Computed values

Crystal  Space group  System  Functional  Result  experiment
ZrTi$_2$N$_3$  I4/mmm  biaxial ε$_∥$ = -2%, (001) plane  LDA (VWN)  average DOS within approximately ±0.2 eV of the Fermi level 0.373 states/eV per atom  -
YZn  Pm$\bar{3}$m  lattice parameters set to LaZn values  PBE  average DOS within approximately ±0.2 eV of the Fermi level 1.126 states/eV per atom; Fermi velocity averaged over the Fermi surface 3.334 10⁵ m/s; Drude plasma energy ħω_p averaged over directions 4.089 eV; direction-averaged ρλ 12.29 10⁻¹⁶ Ω m²  -
Zr$_2$Ni  I4/mcm  at 6 gigapascals  AM05  average DOS within approximately ±0.2 eV of the Fermi level 0.967 states/eV per atom  -
Hf$_2$CSi  Pmmn  at 3 gigapascals  optB88-vdW  average DOS within approximately ±0.2 eV of the Fermi level 0.225 states/eV per atom  -
Ag$_2$CoAl  P3m1  -  PBEsol  average DOS within approximately ±0.2 eV of the Fermi level 0.649 states/eV per atom; Fermi velocity averaged over the Fermi surface 3.886 10⁵ m/s; spin polarization ratio near the Fermi energy -38.39 %; Drude plasma energy ħω_p averaged over directions 5.375 eV; Drude plasma frequency for light polarized in the basal plane 5.323 eV; Drude plasma energy ħω_p along the c axis 5.476 eV  -
TaW$_2$  Fmmm  -  PBEsol  average DOS within approximately ±0.2 eV of the Fermi level 0.438 states/eV per atom; Fermi velocity averaged over the Fermi surface 7.847 10⁵ m/s; Drude plasma energy ħω_p averaged over directions 7.198 eV; direction-averaged ρλ 8.823 10⁻¹⁶ Ω m²  -
MoTiN$_2$  P$\bar{6}$m2  -  PBE  average DOS within approximately ±0.2 eV of the Fermi level 0.601 states/eV per atom; Fermi velocity averaged over the Fermi surface 2.534 10⁵ m/s  -
HfTaS2Te2  -  ultrathin sheet, under an in-plane biaxial strain of +0.5%  LDA  average DOS within approximately ±0.2 eV of the Fermi level 0.525 states/eV per atom; strain-induced change in total energy 0.312 meV per atom; avg. in-plane σ$_{2D}$ (tension > 0) 0.392 N/m  -
Zr$_3$Ti$_2$N$_5$  C2/m  applied [001]–[010] shear of +2.25%  r2SCAN  average DOS within approximately ±0.2 eV of the Fermi level 0.385 states/eV per atom; strain-induced change in total energy 3.328 meV per atom; shear stress σ$_s$ 4.226 GPa  -
MnVSb$_2$  P$\bar{3}$m1  -  r2SCAN  average DOS within approximately ±0.2 eV of the Fermi level 0.636 states/eV per atom; Fermi velocity averaged over the Fermi surface 3.597 10⁵ m/s; spin polarization ratio near the Fermi energy 39.22 %; largest local magnetic moment (spin contribution) 3.594 μ_B  -
hcp Ir  -  +3% biaxial strain parallel to (11$\bar{2}$0), zero out-of-plane strain  PBEsol  average DOS within approximately ±0.2 eV of the Fermi level 1.353 states/eV per atom  -
CsCl-type LiAu  Pm$\bar{3}$m  -  PBEsol  average DOS within approximately ±0.2 eV of the Fermi level 0.246 states/eV per atom; Fermi velocity averaged over the Fermi surface 11.10 10⁵ m/s  -
Sn$_4$SiGe$_3$  Cm  biaxial ε$_∥$ = +3%, (001) plane  optB88-vdW  average DOS within approximately ±0.2 eV of the Fermi level 0.125 states/eV per atom; strain-induced change in total energy 13.80 meV per atom; average of the two in-plane principal stresses (tension taken as positive) 2.300 GPa  -
Ti$_2$NCl  P$\bar{6}$m2  -  PBE  average DOS within approximately ±0.2 eV of the Fermi level 0.503 states/eV per atom; Fermi velocity averaged over the Fermi surface 2.694 10⁵ m/s  -
beta-NiZn  Pm$\bar{3}$m  -2.4% uniaxial deformation along [001]  PBE  average DOS within approximately ±0.2 eV of the Fermi level 0.556 states/eV per atom; Fermi velocity averaged over the Fermi surface 4.988 10⁵ m/s  -
TiTaNbC$_3$  I4mm  -1% uniaxial deformation along [110]  PBE  average DOS within approximately ±0.2 eV of the Fermi level 0.334 states/eV per atom; strain-induced change in total energy 2.257 meV per atom; uniaxial normal stress (compression negative) -6.418 GPa  -
L21 ZnCo$_2$Ge  -  lattice parameters set to FeCo$_2$Ge values  r2SCAN  average DOS within approximately ±0.2 eV of the Fermi level 0.497 states/eV per atom; Fermi velocity averaged over the Fermi surface 5.135 10⁵ m/s; spin polarization ratio near the Fermi energy 24.98 %; largest local magnetic moment (spin contribution) 0.571 μ_B  -
FeNiBP  Pm  at 6 gigapascals  PBEsol  average DOS within approximately ±0.2 eV of the Fermi level 0.557 states/eV per atom  -
AuScNI  R3m  lattice parameters set to AuGaNI values  rev-vdW-DF2  average DOS within approximately ±0.2 eV of the Fermi level 1.042 states/eV per atom; Fermi velocity averaged over the Fermi surface 2.661 10⁵ m/s  -
SrFe2HfO6  P4/mmm  -  TPSS  average DOS within approximately ±0.2 eV of the Fermi level 0.477 states/eV per atom; spin polarization ratio near the Fermi energy -82.48 %; largest local magnetic moment (spin contribution) 0.945 μ_B  -
Na  Im-3m  -  PBEsol  average DOS within approximately ±0.2 eV of the Fermi level 0.459 states/eV per atom; Fermi velocity averaged over the Fermi surface 10.64 10⁵ m/s; Voigt–Reuss–Hill shear modulus 2.82 GPa; E$_{VRH}$ 7.56 GPa; stiffness matrix element C11 8.85 GPa; stiffness matrix element C12 7.42 GPa  shear modulus 2.53 GPa, Young's modulus 6.8 GPa (bcc, 298 K), C11 7.4 GPa (bcc, 298 K), C12 6.2 GPa (300 K)
ZrNbO$_4$  R$\bar{3}$m  -  LDA  average DOS within approximately ±0.2 eV of the Fermi level 0.909 states/eV per atom  -
ZrTiSi$_2$  Pmmm  at 12 gigapascals  r2SCAN+rVV10  average DOS within approximately ±0.2 eV of the Fermi level 0.430 states/eV per atom; Fermi velocity averaged over the Fermi surface 5.738 10⁵ m/s  -
BaCuTiO$_4$  I4mm  -  PBEsol  average DOS within approximately ±0.2 eV of the Fermi level 0.092 states/eV per atom  -